Calculated properties

With r2SCAN meta-GGA, we obtain for Sc4Si [P-421c] a formation energy per atom of -0.27 eV atom⁻¹.
With r2SCAN meta-GGA, we obtain for Ge2S4F [P2_1/c, no. 14] an average volume per atom of 25.1 Å^3/atom.
With r2SCAN meta-GGA, we obtain for Zn2WO5 [P2_12_12, no. 18] a magnetic moment of 0.00 μB per atom.
Calculations on CoGaAl2 [Cm] with r2SCAN meta-GGA yield a formation energy per atom of -0.32 eV atom⁻¹.
With r2SCAN meta-GGA, we obtain for La3B2 [P4/mbm, no. 127] an average volume per atom of 22.8 Å^3/atom.
With PET-MAD, harmonic, on a structure that the potential relaxed and DFT didn't, we obtain for BiAl3O6 [Cmc2_1, no. 36] a lowest Γ-point optical phonon frequency from a machine-learned potential (negative if imaginary) of 58 1/cm, a MLIP highest zone-center phonon frequency without the non-analytical correction of 929 1/cm, a lowest cell-doubling zone-boundary phonon frequency (MLIP, imaginary modes shown as negative) of 34 1/cm, a most negative phonon frequency (MLIP, 0 if no imaginary modes) of 0 1/cm, a MLIP maximum phonon frequency of 941 1/cm and a mean phonon frequency ⟨ω⟩ (MLIP) of 434 1/cm.
Calculations on Y2Pt3Si [P21/c] with r2SCAN meta-GGA yield an average volume per atom of 19.2 Å^3/atom.
Calculations on LuOF [P2_1/c, no. 14] with DD-r2SCANH with spin-orbit coupling yield a calculated VBM–CBM gap of 8.08 eV.
With r2SCAN meta-GGA, we obtain for Cu8Bi [C2/m, no. 12] a formation energy per atom of 0.02 eV atom⁻¹.
With r2SCAN meta-GGA, we obtain for V3Mn4Ga [Im-3m] an average volume per atom of 13.5 Å^3/atom.
With r2SCAN meta-GGA, we obtain for LaNi2Al5 [Immm, no. 71] a magnetic moment of 0.00 μB per atom.
Calculations on NiHf2O5 [Pc, no. 7] with r2SCAN+U yield a density ρ of 8.85 g/cm^3 and a ΔE vs. competing phases of 50 meV atom⁻¹.